Simulation summary

Formula, Space group, System, Method, Remark, Result
SnSSe, -, "ultrathin sheet, -1.6% equibiaxial in-plane strain", r2SCAN+rVV10, -, hole effective mass m_h* harmonically averaged over directions 0.344 m₀
SnZnO2, Cmc21, -, DFT-LDA, -, hole effective mass m_h* harmonically averaged over directions 0.560 m₀
orthorhombic HfSn2SiO8, "Pmmm, orthorhombic", "+2% (001) biaxial strain, out-of-plane dimension fixed", r²SCAN, -, hole effective mass m_h* harmonically averaged over directions 2.069 m₀; strain energy per atom 16.83 meV atom⁻¹; mean in-plane stress σ_∥ (positive = tensile) 11.92 GPa
orthorhombic CaPbSn2O6, "Amm2, orthorhombic", -, vdW-DF, doubtful, hole effective mass m_h* harmonically averaged over directions 1.832 m₀